* ordered Ge0.5Si5.5C (R3m), uniaxial strain ∥ [0001]: -0.8%: OFR2 density of states within about 0.4 eV of the Fermi level 0.089 states/eV per atom
* SiGeSb (P-3m1): DFT-r2SCAN volume 30.7 Å³ per atom
* PF3 (Ama2), under an applied pressure of 1 GPa: HSE06+D3(BJ) calculated band gap 7.26 eV
* Ga4PN2Sb (P-4m2): DFT (LDA) formation energy -0.18 eV per atom
* Au2CrInO4 (C2/m): DFT-PBEsol (remark: not the ground state) mean distance from the Au site to its 2 nearest neighbours 2.044 Å
* intermetallic TiAl3 (Pmmm): WC calculated band gap 0.00 eV [measured: TiAl3 (phase not stated): band gap 0 eV (metallic, no gap)]
* AuInS2 (R-3m): LAK (remark: doubtful: it includes the strain energy of another functional's geometry) formation energy -0.69 eV per atom
* Pb2CdSnS4 (lead cadmium tin sulfide) (R-3m): B3LYP calculated band gap 1.29 eV
* Ba3Br2Cl4 (Amm2): r²SCAN+D3(BJ)-ATM volume 31.2 Å³ per atom
* intermetallic VPtNi (P-6m2): DFT-PBEsol lowest optical phonon at the zone centre (negative if imaginary) 78.54 cm⁻¹
* NaLiRaSnSe4 (I-4), uniaxial strain ∥ [001]: +1.2%: AM05+SOC calculated band gap 1.92 eV
* SrPtAl2Si (strontium platinum aluminum silicide) (I4mm): PET-OMAD-S (machine-learned potential) (remark: without LO-TO splitting) highest zone-center phonon frequency 335 cm⁻¹
* SrCaAu2As2 (strontium calcium gold arsenide) (Imm2): DFT-PBEsol (remark: doubtful: the cell and its end members may not have kept one structure) energy of mixing from SrAuAs and CaAuAs in the P63/mmc structure 8.078 meV/atom
* MgPb3O4 (P-43m): AM05 volume 18.8 Å³ per atom
* In2SnS (indium tin sulfide) (I-42d): PET-OMAD-S (machine-learned potential) lowest optical phonon at the zone centre (negative if imaginary) 37.68 cm⁻¹, mean lattice thermal conductivity at 300 K 2.785 W/(m K), lattice thermal conductivity across the c axis at 300 K 2.816 W/(m K), lattice thermal conductivity along the c axis at 300 K 2.723 W/(m K), mean lattice thermal conductivity at 300 K with a single isotope of each element 2.805 W/(m K)
* Al2Se2ClBr (Cm): BLYP+D3 (remark: without LO-TO splitting) highest zone-center phonon frequency 525 cm⁻¹